Calculated properties

InGaZnO4 in the amorphous state, O atom (neighbours Ga at 1.85 Å (which has 4 O), Zn at 2.05 Å (4 O), Zn at 2.13 Å (5 O), In at 2.15 Å (5 O); 3.01 Å from the defect) at an O vacancy (charge 0; the missing O was bonded to 1 In, 1 Ga and 1 Zn; nearest metals Ga at 1.8 Å, In at 2.1 Å, Zn at 2.4 Å, Ga at 2.8 Å and Ga at 3.2 Å) | r2SCAN ΔSCF (remark: not checked against measurements; a learned potential made the glass; it may ionize in a larger cell) | core-electron binding energy shift ΔCEBE of O 1s from the O mean in the defect-free film: 0.26 eV